According to r²SCAN, BeAl2SiN4 (space group I-4) has a shear modulus of elasticity of 152 GPa and a Young's modulus of 372 GPa.

At the r²SCAN level, Mg8Hg4Ti8O11 (space group P-3m1) shows an enthalpy of formation of -2.08 eV atom⁻¹.

At the r2SCAN+U level, a neutral vacant Ni site in triclinic Al1 As1 Ni1 O5 (space group P-1) shows a change in total supercell magnetisation on introducing a vacancy of 2 μ_B.

According to r²SCAN, tetragonal SrTiO3 (space group I4/mcm) (remark: no self-trapped carrier was found) has an electron self-trapping energy of 0.00 eV.

According to HSE, tetragonal O36 Te1 W11 (space group P4mm) has a net magnetization of 0.00 μB/atom.

At the r²SCAN level, orthorhombic Al1 Ge2 Si3 Zr3 (space group Cmcm) shows a crystallographic density Dx of 5.61 g/cc.

According to r²SCAN, the (211) facet of cubic Ga12 Gd4 Pd1 (space group Im-3m) has an E_surf of 1.20 J/m^2.

According to optB88-vdW, ScAl2Te4 (space group R-3m) has an atomic volume of 31.4 Å^3/atom.

According to r²SCAN, rhombohedral C31 Lu1 Ti30 (space group R-3) has an atomic volume of 10.2 Å^3/atom.

According to r2SCAN+rVV10, orthorhombic Be1 K1 Rb1 Se4 Si1 (space group F222) has a shear modulus of elasticity of 10 GPa and a Young's modulus of 26 GPa.

According to HSEsol, monoclinic B1 Ba2 Lu1 N2 O2 (space group C2/m) has an atomic volume of 16.1 Å^3/atom.

At the r²SCAN level, hexagonal B6 Os3 W1 (space group P-6m2) shows an atomic volume of 9.7 Å^3/atom.

At the r2SCAN+rVV10 level, tetragonal Pt1 Te1 (space group P4_2/mmc) shows a shear modulus of elasticity of 15 GPa and a Young's modulus of 43 GPa.

According to r²SCAN, the (010) facet of orthorhombic Se1 Si3 Ti1 Zr1 (space group Cmcm) has an E_surf of 0.11 J/m^2.

At the r²SCAN level, potassium-intercalated graphite (KC8) shows an enthalpy of formation of -0.05 eV atom⁻¹. Measurements on KC8 (Fddd) find a formation enthalpy of -32.1 kJ/mol.

At the GGA-PBEsol level, tetragonal Al2 Rh1 (space group I4/mmm) shows an enthalpy of formation of -0.78 eV atom⁻¹.

At the r2SCAN+rVV10 level, trigonal In2 Pt1 Se2 Te2 (space group P-3m1) shows a crystallographic density Dx of 6.98 g/cc, an energy relative to competing phases of 24 meV/atom and a cohesive energy of the solid of 3.63 eV atom⁻¹.

According to r2SCAN+U, at the ground state's structure, Li2SrSiO4 (space group I-42m) has an estimated depth of the Ce³⁺ 5d level below the conduction band edge of 1.57 eV.

According to r2SCANh, Mn11IrSe12 (space group C2/m) has an atomic volume of 19.8 Å^3/atom.

According to r²SCAN, triclinic Li5 Mg3 O48 Rb1 Si16 V4 (space group P-1) has a shear modulus of elasticity of 24 GPa and a Young's modulus of 62 GPa.

At the HSE level, NdPaO4 (space group R-3m) (remark: 4f levels left out) shows a theoretical energy gap of 5.00 eV.

At the PBEsol, at the excited state's structure level, Gd3AlO6 (space group Cmc21) shows an energy depth of the 5d state of trivalent cerium below the conduction-band edge of 0.59 eV.

At the HSE level, tetragonal Bi1 Cl1 O2 Zn1 (space group P4mm) shows a theoretical energy gap of 3.30 eV.

At the r²SCAN level, hexagonal K1 P1 Zn1 (space group P6_3/mmc) shows a shear modulus of elasticity of 30 GPa and a Young's modulus of 73 GPa.